{"formula": "Li2BeSn", "sg": "F-43m", "xc": "TM", "DOS within ~0.4 eV of E_F [states/eV per atom]": 0.059}
{"formula": "cubic BaFeO3", "sg": "Pm-3m", "case": "K substituting for Ba, 1 in 8", "xc": "BEEF-vdW", "DOS within ~0.4 eV of E_F [states/eV per atom]": 0.285, "net μ_spin per cell [μB]": 28.72, "highest spin moment of any atom [μB]": 2.901}
{"formula": "TiIrGe", "sg": "Pnma", "xc": "HSE12", "DOS within ~0.4 eV of E_F [states/eV per atom]": 0.457}
{"formula": "La9In3O2", "sg": "P-3m1", "case": "neutral O vacancy, 28-atom cell", "xc": "PBEsol", "DOS within ~0.4 eV of E_F [states/eV per atom]": 1.070}
{"formula": "Ca5AuZn4", "sg": "P4/mmm", "case": "substitutional strontium impurity at the calcium site (site 2 of 3), 10% Sr-doped", "xc": "PBEsol", "DOS within ~0.4 eV of E_F [states/eV per atom]": 0.682}
{"formula": "In2AlBSb4", "sg": "P1", "xc": "HISS", "DOS within ~0.4 eV of E_F [states/eV per atom]": 0.025}
{"formula": "RuO2", "sg": "P42/mnm", "case": "Ge substituting for Ru, 1 in 8", "xc": "PBEsol", "DOS within ~0.4 eV of E_F [states/eV per atom]": 0.657}
{"formula": "NbW3S5Te3", "sg": "P3m1", "case": "substitutional arsenic impurity at the sulfur site (site 3 of 5), 1 out of 15", "xc": "LDA", "remark": "doubtful", "DOS within ~0.4 eV of E_F [states/eV per atom]": 0.408}
{"formula": "Zr2BTe", "sg": "P63/mmc", "case": "neutral boron vacancy, simulation box of 32 atoms", "xc": "r2SCAN+SOC", "DOS within ~0.4 eV of E_F [states/eV per atom]": 0.410}
{"formula": "Sr2ZnGa2", "sg": "C2/m", "xc": "r2SCAN", "DOS within ~0.4 eV of E_F [states/eV per atom]": 0.567}
{"formula": "ZrTe2 (zirconium(IV) telluride)", "sg": "C2/m", "case": "substitutional bismuth impurity at the tellurium site, 1 out of 24", "xc": "r2SCAN+D3(BJ)", "DOS within ~0.4 eV of E_F [states/eV per atom]": 0.276}
{"formula": "TiNi3Zn2", "sg": "P-3m1", "case": "Co substituting for Ni (next to 1 Ti and 7 Zn), 16.7% Co", "xc": "r2SCAN", "DOS within ~0.4 eV of E_F [states/eV per atom]": 0.686}
{"formula": "VCrIr6", "sg": "P-6m2", "xc": "HISS", "DOS within ~0.4 eV of E_F [states/eV per atom]": 0.423}
{"formula": "Re3Fe3Ga2", "sg": "Pmmm", "xc": "optPBE-vdW", "DOS within ~0.4 eV of E_F [states/eV per atom]": 0.946, "degree of spin polarisation around E_F [%]": -15.27, "highest spin moment of any atom [μB]": 2.390}
{"formula": "SrMg2InGe", "sg": "I4mm", "case": "substitutional gold impurity at the magnesium site, 1 out of 10", "xc": "r2SCAN", "DOS within ~0.4 eV of E_F [states/eV per atom]": 0.236}
{"formula": "La2Pd3AuSb4", "sg": "C222", "case": "substitutional silicon impurity at the antimony site (site 2 of 3), 1 out of 12", "xc": "HSE06", "DOS within ~0.4 eV of E_F [states/eV per atom]": 0.289}
{"formula": "NiCu8Al3", "sg": "C2", "xc": "PBEsol", "DOS within ~0.4 eV of E_F [states/eV per atom]": 0.353}
{"formula": "Y3PtIn5", "sg": "P31m", "xc": "r2SCAN", "DOS within ~0.4 eV of E_F [states/eV per atom]": 0.281}
{"formula": "Hf8Al4CN3", "sg": "P-3m1", "case": "neutral hafnium vacancy (site 4 of 4), simulation box of 48 atoms", "xc": "MVS", "DOS within ~0.4 eV of E_F [states/eV per atom]": 0.311}
{"formula": "Al8C3N4", "sg": "R-3m", "case": "substitutional chlorine impurity at the carbon site (4-fold site), 1 out of 12", "xc": "EV93", "DOS within ~0.4 eV of E_F [states/eV per atom]": 0.091}
{"formula": "La2MnPt9", "sg": "P4/mmm", "case": "neutral manganese on the platinum site (site 1 of 4), simulation box of 24 atoms", "xc": "TM", "DOS within ~0.4 eV of E_F [states/eV per atom]": 0.585, "degree of spin polarisation around E_F [%]": 18.25, "net μ_spin per cell [μB]": 13.53, "highest spin moment of any atom [μB]": 3.905}
{"formula": "Mg3Pb4S7", "sg": "R-3m", "case": "neutral Mg vacancy (site 1 of 2), 42-atom cell", "xc": "PBEsol", "DOS within ~0.4 eV of E_F [states/eV per atom]": 0.272}
{"formula": "La2Pd3InSi4", "sg": "P-4m2", "case": "neutral silicon vacancy (site 3 of 3), simulation box of 30 atoms", "xc": "HSE06", "DOS within ~0.4 eV of E_F [states/eV per atom]": 0.310}
{"formula": "Pt3S2Se2Te2", "sg": "Cm", "case": "neutral selenium vacancy (site 2 of 2), simulation box of 36 atoms", "xc": "r2SCAN+rVV10", "DOS within ~0.4 eV of E_F [states/eV per atom]": 0.283}
{"formula": "Mg2ZrPt9", "sg": "P4/mmm", "case": "Ni substituting for Pt (site 1 of 4), 1 in 18", "xc": "optB88-vdW", "DOS within ~0.4 eV of E_F [states/eV per atom]": 0.730}
{"formula": "Cu3Se2Cl2", "sg": "I213", "xc": "r2SCAN", "DOS within ~0.4 eV of E_F [states/eV per atom]": 0.848}
{"formula": "Ag3Zn4Al2", "sg": "C2/m", "xc": "HSE06", "DOS within ~0.4 eV of E_F [states/eV per atom]": 0.260}
{"formula": "Ta3Cr8Ga", "sg": "P3m1", "case": "Fe substituting for Cr (site 2 of 4), 1 in 24", "xc": "optB88-vdW", "DOS within ~0.4 eV of E_F [states/eV per atom]": 0.882}
{"formula": "BaLa2Se3", "sg": "P-3m1", "xc": "r2SCAN", "DOS within ~0.4 eV of E_F [states/eV per atom]": 0.459}
{"formula": "Zr5Si3N", "sg": "P-31m", "case": "neutral zirconium vacancy (17-fold site), simulation box of 54 atoms", "xc": "r2SCAN", "DOS within ~0.4 eV of E_F [states/eV per atom]": 0.420}
{"formula": "V4AuC3", "sg": "P63/mmc", "xc": "HSE06", "DOS within ~0.4 eV of E_F [states/eV per atom]": 0.387, "modulus of rigidity (Hill average) [GPa]": 116.4, "Young's modulus (Voigt–Reuss–Hill average) [GPa]": 303.1, "C11 [GPa]": 482.4, "C12 [GPa]": 180.9, "C13 [GPa]": 141.0}
{"formula": "FeCoAs4", "sg": "P2/m", "xc": "PBEsol", "remark": "doubtful: the average over energy may be far from the value at the Fermi level itself, and can even change the other way", "DOS within ~0.4 eV of E_F [states/eV per atom]": 0.378}